When InScO3 (P63/mmc) (on the lattice of InGaO3) is calculated with SevenNet-0 (machine-learned potential), the lowest zone-centre optic mode frequency (negative when imaginary) is 57.68 cm⁻¹.